First-principles data

| Compound | Space group | System | Method | Remark | Result |
|---|---|---|---|---|---|
| MgO3V | Cmcm | (101)-oriented surface, terminated by MgO3V over MgO3V | r²SCAN | - | moment within spheres of topmost atoms (V) 0.66 μB |
| CuF4Zn | C2/c | (010)-oriented surface, terminated by 4 F over Zn | r²SCAN | - | moment within spheres of topmost atoms (Cu) 0.76 μB |
| F6GaLiPd | P-31c | (0001)-oriented surface, terminated by a half-occupied layer of Pd over 3 F | r²SCAN | - | moment within spheres of topmost atoms (Pd) 0.00 μB |
| inverse spinel copper(II) gallate | Imma | (101)-oriented surface, terminated by a half-occupied layer of Cu over Ga | r²SCAN | - | moment within spheres of topmost atoms (Cu) 0.12 μB |
| CuGd3O6 | P-1 | (01-1)-oriented surface, terminated by a half-occupied layer of CuO2 over GdO | r²SCAN | - | moment within spheres of topmost atoms (Gd) 6.75 μB |
| Fe2Ge2Ho | I4/mmm | (001)-oriented surface, terminated by a half-occupied layer of Ho over Ge | r²SCAN | 4f moments left out | moment within spheres of topmost atoms (Fe) 2.74 μB |
| NbO4V | I4_1md | (110)-oriented surface, terminated by 2 O over NbV | r2SCAN+U | - | moment within spheres of topmost atoms (V) 1.48 μB |
| Ca2NiO6Ru | C2/m | (31-1)-oriented surface, terminated by a half-occupied layer of O over a half-occupied layer of O and O | r²SCAN | - | moment within spheres of topmost atoms (Ru) 0.75 μB; moment within spheres of topmost atoms (Ni) 1.47 μB |
| C8H10Cl2MnN4O2 | C2/c | (110)-oriented surface, terminated by Cl over a half-occupied layer of H and H | r2SCAN+rVV10 | - | moment within spheres of topmost atoms (Mn) 4.22 μB |
| AuEuSb | P6_3/mmc | (10-12)-oriented surface, terminated by AuSb over 2 Eu | r2SCAN+rVV10 | - | moment within spheres of topmost atoms (Eu) 6.88 μB |
| Ba3Mo2O2(PO4)4 | P-1 | (01-1) surface, ending in O (out of BaO2P) over O, BaOP (out of BaO2P) and 2 O | r2SCAN+U | - | moment within spheres of topmost atoms (Mo) 0.41 μB |
| Al4EuIrSi2 | P4/mmm | (102)-oriented surface, terminated by Al over Si | r²SCAN | - | moment within spheres of topmost atoms (Eu) 6.77 μB |
| YCrO3 | Pnma | (121) surface, ending in O over 3 O | r2SCAN+U | - | moment within spheres of topmost atoms (Cr) 2.28 μB |
| Mo2O6V | P4_2/mnm | (110)-oriented surface, terminated by O over 2 O | r²SCAN | - | moment within spheres of topmost atoms (V) 1.35 μB |
| B19 PdTi | Pmma | (001)-oriented surface, terminated by Pd over Ti | r²SCAN | - | moment within spheres of topmost atoms (Ti) 1.15 μB |
| kutnahorite (C2CaMnO6) | - | (0001)-oriented surface, terminated by a half-occupied layer of Ca over CO3 | r2SCAN+U | - | moment within spheres of topmost atoms (Mn) 4.20 μB |
| YbNi | Pnma | (100) surface, ending in Yb over Ni | r²SCAN | - | moment within spheres of topmost atoms (Yb) 0.19 μB |
| Y5Al | P4/mmm | (101) surface, ending in Y over Y and YAl | r²SCAN | - | moment within spheres of topmost atoms (Y) 0.02 μB |
| plutonium hexaboride (PuB6) | Pm-3m | (110)-oriented surface, terminated by a half-occupied layer of PuB2 over 2 B | r²SCAN | - | moment within spheres of topmost atoms (Pu) 4.72 μB |
| Sr4Mn3O10 | Cmce | (001) surface, ending in half a plane of O over SrMnO2 | r2SCAN+U | - | moment within spheres of topmost atoms (Mn) 2.35 μB |
| Ir8Mn | I4/mmm | (110)-oriented surface, terminated by 3 Ir over MnIr2 | r²SCAN | - | moment within spheres of topmost atoms (Ir) 0.15 μB; moment within spheres of topmost atoms (Mn) 3.27 μB |
| Cr5Si3 | I4/mcm | (101) surface, ending in Cr over Si | r²SCAN | - | moment within spheres of topmost atoms (Cr) 3.07 μB |
| CaFe5O7 | Cmcm | (110)-oriented surface, terminated by a half-occupied layer of O over a half-occupied layer of Fe, a half-occupied layer of O and 2 O | r2SCAN+U | - | moment within spheres of topmost atoms (Fe) 3.21 μB |
| Fe3S4Tl2 | Ibam | (123)-oriented surface, terminated by 2 Fe over Fe | r²SCAN | - | moment within spheres of topmost atoms (Fe) 3.07 μB |
| Ba4Y2Fe2O11 | Pmc21 | (010) surface, ending in O over 2 O | r2SCAN+U | - | moment within spheres of topmost atoms (Fe) 3.08 μB |
| FeSc6Te2 | P-62m | (10-10)-oriented surface, terminated by Sc over Te | r²SCAN | - | moment within spheres of topmost atoms (Fe) 2.21 μB |
| La2Fe2I | P63/mmc | (10-14) surface, ending in Fe2I over 2 La | r2SCAN+rVV10 | - | moment within spheres of topmost atoms (Fe) 2.56 μB |
| La4LiNiO8 | Cmmm | (131)-oriented surface, terminated by a half-occupied layer of O over 2 La | r2SCAN+U | - | moment within spheres of topmost atoms (Ni) 0.89 μB |
| BaMn2O3 | Immm | (011)-oriented surface, terminated by a half-occupied layer of Ba over O | r2SCAN+U | - | moment within spheres of topmost atoms (Mn) 3.94 μB |
| ThCr2Si2-type Co2P2Sr | - | (101)-oriented surface, terminated by a half-occupied layer of Sr over Co | r²SCAN | - | moment within spheres of topmost atoms (Co) 1.14 μB |
| Co2(TeO3)F2 | Pnma | (010) surface, ending in half a plane of TeO over O | r2SCAN+U | - | moment within spheres of topmost atoms (Co) 2.56 μB |
| manganese aluminum germanide (MnAlGe) | Pnma | (001)-oriented surface, terminated by Al over Ge | r²SCAN | - | moment within spheres of topmost atoms (Mn) 3.29 μB |